Formula & Space group & System & Method & Remark & Result \\
\hline
m-phase ZrO2(010) film between TiN(001) contacts with 5.5 added oxygen atoms per square nanometer & - & O atom (bonded to 1 Al at 2.00 Å and 5 Ti at 2.23 to 2.38 Å; bonded to the added Al; in the electrode's outer plane) at Al on N's site (2.0 Å into the monoclinic ZrO2(010) from the electrode's outer plane) in a stack & r2SCAN meta-GGA & one small model of the interface; includes a wider rearrangement of the stack; atoms move off their sites & Bader atomic charge Q_B(O) in the electronic ground state -1.50 e \\
interstitial H in amorphous In-Ga-Zn oxide (In:Ga:Zn = 5:1:3) & - & 168-atom sample no. 3 & HSE06 (relaxed in HSE06) & a learned potential made the glass; the activation energy is too high, to judge by measurements & effective long-range hopping barrier with the deepest site as energy zero, charge +1 1.40 eV \\
protonation of adsorbed acac by H2O* to form Hacac* and OH* on Ir(211) & - & Hacac: acetylacetone (enol), acac: acetylacetonate & harmonic transition-state theory on optB88-vdW//rev-vdW-DF2 & the same calculation in rev-vdW-DF2 missed its lab check on barriers & 200 °C forward rate constant per site at unit coverages, log10(k/s⁻¹) 10.3; 300 °C forward rate constant per site at unit coverages, log10(k/s⁻¹) 10.6; 400 °C forward rate constant per site at unit coverages, log10(k/s⁻¹) 10.7; log10 of the backward rate constant in site⁻¹ s⁻¹ at 300 °C and unit coverages 11.2 \\
Mg-Ta co-doped wurtzite AlN with 16.7% Mg and 8.33% Ta on the cation sites & - & (0001) film, biaxial strain ε = -2%, one quasi-random cation arrangement in an Al36Mg8Ta4N48 cell & DFT-LDA & not checked against measurements & static dielectric tensor component ε_11 = ε_22 at constant strain (3 ∥ c) 8.64; ε_33^S (static) 10.27 \\
a 5-atom Ni cluster on bare TiN(100) & - & lowest form found, unreacted with the surface & r2SCAN+rVV10 & this method missed its lab check & per-atom dissociation energy of the supported cluster into isolated adatoms 1.03 eV; adatom detachment energy (one atom, final state an isolated adatom) 1.56 eV; per-atom energy with the bulk metal as zero 1.16 eV; average binding energy per atom of the supported cluster, free-atom reference (positive = bound) 3.69 eV; energy required to break up into separate 3- and 2-atom clusters on the surface 1.87 eV \\
polar o-HfO2 co-doped on the cation sublattice with Sc (6.25%) and Nb (6.25%) & - & σ = 0, single SQS configuration, Hf28Sc2Nb2O64 & HSE06 on r2SCAN+rVV10 geometries & not checked against measurements & theoretical energy band gap (counting any defect levels) 4.68 eV \\
Cl2 adsorbate on Si(110) with a complete Si–H termination layer & - & molecular adsorbate, areal density 0.80 nm⁻² & r2SCAN+rVV10 & at best metastable, as a reacted form is lower in r2SCAN+rVV10 & Bader charge on the adsorbate (net, positive for electron loss) -0.08 e; shift in the local vacuum level above the surface upon adsorption 0.21 eV \\
amorphous indium zinc oxide (In:Zn = 1:2 in atomic ratio) with interstitial fluorine & - & fluoride site in the -1 state, F bound to 3 Zn (1.98, 2.10, 2.24 Å), E_F at the CB edge, vs. ½F2 & HSE06 (relaxed in HSE06) & a learned potential made the glass; not checked against measurements; one site in one model; includes a lasting rearrangement of the glass & formation energy at charge -1 -2.55 eV \\
isolated neutral Fe–Hg diatomic system & - & lowest state found, referenced to the free atoms & scalar-relativistic Hartree-Fock & not checked against measurements & energy relative to the separated atoms at R = 0.8 Å 451.7 eV; energy relative to the separated atoms at R = 0.9 Å 277.8 eV; energy relative to the separated atoms at R = 1 Å 178.1 eV; energy relative to the separated atoms at R = 1.1 Å 117.9 eV; energy relative to the separated atoms at R = 1.2 Å 79.86 eV; energy relative to the separated atoms at R = 1.3 Å 55.06 eV \\
monoclinic indium gallium zinc oxide & P2/m & phosphorus incorporated on the oxygen sublattice (P_O), Ga and Zn ordered in rows, charge 0, spin 1/2, on the O site with 2 Ga and 2 Zn at a mean 2.03 Å, about Cs symmetry, nucleus: O with 2 Ga at 1.86 to 1.87 Å and 1 Zn at 2.04 Å, 2.96 Å from the atom with the most spin & HSE06 hybrid DFT & this charge is never the stable one & isotropic part of the ¹⁷O hyperfine tensor -29.8 MHz; anisotropic ¹⁷O hyperfine coupling constant b (A∥ = a + 2b) -6.42 MHz; oxygen-17 quadrupole coupling constant (QCC) 6.43 MHz; EFG asymmetry parameter η 0.39; spin density integrated over the atom's Voronoi cell 0.038 electrons; PAW-sphere s spin population of the atom 0.004 electrons \\
(010) 180° DW in polar Pca21-phase HfO2 & - & with the tetragonal pattern reversed and the polar layers in register, which is locally Pbca & DFT (PBEsol) & not checked against measurements; a lower form on the path isn't counted & wall energy -31.4 mJ/m²; rigid-wall hopping barrier for one step, O staying in its cation tetrahedron 571.3 mJ/m² \\
gaseous Mo(PH3) & - & name: (phosphine)molybdenum & B2GP-PLYP-D3(BJ)//ωB97X-D3(BJ) & not checked against measurements; the ion is at best metastable & vertical electron detachment energy of the anion 0.31 eV \\
the reaction CH3C* → CH3* + C* on Si-terminated CoSi2(111) & - & - & optB88-vdW//rev-vdW-DF2 & the same calculation in rev-vdW-DF2 missed its lab check; the surface itself rearranges & activation barrier relative to the adsorbed reactant 2.04 eV \\
bare Cu(100) & - & ordered monolayer of the thiol C10H5F17S (R-SH → RS* + ½ H2, R = 1H,1H,2H,2H-perfluorodecyl), 2.63 molecules per nm², 1 per cell & rev-vdW-DF2 & this kind of calculation missed its lab check; without the metal adatoms that real thiolates bind; such changes were mostly too negative & work-function modification Δϕ due to the coating -0.94 eV \\
Σ29(423) symmetric tilt grain boundary about the [11-2] axis in fcc Ag & - & - & r2SCAN meta-GGA & - & radius of the largest interstitial hole, to the nearest nucleus 2.34 Å \\
hexagonal tantalum disilicide & - & - & r2SCAN with spin–orbit coupling + Boltzmann transport & the same calculation in r2SCAN missed its lab check & λ_a at 295 K, electron mean free path from (ρλ)_a/ρ_ph,a 4.94 nm; EMFP at 295 K, ∥ c (ρλ product / phonon-limited resistivity) 9.77 nm; current-weighted electron mean free path along the a axis at 295 K 5.86 nm; current-weighted electron mean free path along the c axis at 295 K 13.1 nm \\
SiH2 on a NiSi(010) surface terminated by both Ni and Si atoms (indexed with b < a < c) & - & - & optB88-vdW//rev-vdW-DF2 & the same calculation in rev-vdW-DF2 missed its lab check & reaction energy of formation from gaseous SiH4 and gaseous H2 -1.03 eV \\
bare W(110) & - & reaction Mo(C6H6)2 → C12H11Mo* + H* (by C-H scission) at a full inhibitor layer of (dimethylamino)trimethylsilane (bound by SiMe3(NMe2) → SiC5H14N* + ½ H2; 2.0 per nm²), 1.48 nm² cell, gas at 10 Pa & transition-state theory on r2SCAN+rVV10 & not checked against measurements; a structure isn't fully relaxed; the inhibitors move aside, over an unknown barrier; with estimated vibrations & log10 γ (γ = reaction probability per collision) at 250 °C -12.4 \\
aqueous-phase Si–Cl bond breaking induced by the OH⁻ ion in SiH(SiH3)2–Cl (model cluster for halogen-etched silicon) & - & 3 additional explicit water molecules, 1 M etchant, direct pathway without adduct formation & r2SCAN-D4/SMD//B3LYP-D4 & this method missed its lab check & Gibbs free energy of association of the separated reactants into the reactant complex at 25 °C 36.1 kJ/mol; free energy of the product complex with respect to the isolated reactants at 25 °C -79.4 kJ/mol \\
α-quartz silicon dioxide & - & boron-boron pair (B_Si–B_Si), charge -1, spin 1/2, about C1 symmetry, nucleus: O with 1 B at 1.44 Å and 1 Si at 1.60 Å, 2.39 Å from the atom with the most spin & r2SCAN on HSE06 geometries & in a test radical the isotropic part was over 25% off the all-electron value & isotropic part of the ¹⁷O hyperfine tensor -17.2 MHz; anisotropic ¹⁷O hyperfine coupling constant b (A∥ = a + 2b) -7.92 MHz \\
MoI2 adsorbed on Mo(110) precovered with 6.2 O per nm² & - & 1.12 nm² cell & rev-vdW-DF2 & this method missed its lab check on clean surfaces; the layer rearranges into a higher form than its reference, and a lower one may exist; a bond is so stretched that an adsorbate may be little more than its pieces; an adsorbed state may be short-lived & ΔE_ads relative to the clean surface (positive = weaker adsorption) 1.20 eV \\
hexagonal molybdenum(IV) sulfide & P6_3/mmc & 2H phase, stretched in the [2-1-10] direction, transverse and shear stresses relaxed & r2SCAN+rVV10 & - & deformation energy ΔE at 1% strain in tension 1.2 meV/atom; deformation energy ΔE at 2.5% strain in tension 7.0 meV/atom; deformation energy ΔE at 5% strain in tension 26.2 meV/atom; deformation energy ΔE at 7.5% strain in tension 54.9 meV/atom; deformation energy ΔE at 10% strain in tension 90.8 meV/atom; deformation energy ΔE at 12.5% strain in tension 131.8 meV/atom \\
zinc-blende AlAs & F-43m & Si on As's site & r2SCAN meta-GGA & - & shortest Si–Al bond length, q = 0 2.51 Å; displacement of Si from the lattice site in charge state 0 0.03 Å \\
bare Co(0001) facet & - & reaction MoCl5 → MoCl4* + Cl* (dissociative adsorption), lateral cell area of 0.84 nm² & r2SCAN+rVV10 & this method missed its lab check on barriers; a higher saddle may lie on the way; a lower path may exist; the saddle covers only a later part of the step; the saddle may be that of another motion & E_a from the start of the path 0.06 eV; transition-state energy relative to the separated reactants -4.69 eV; barrier for the reverse reaction 0.29 eV; overall activation energy, largest rise from any state to a later one 0.06 eV \\